According to PBE+D3, the (11-20) surface of Ga2AlP3 (P3m1) (7.7 Å film) has an ionization potential of 5.51 eV.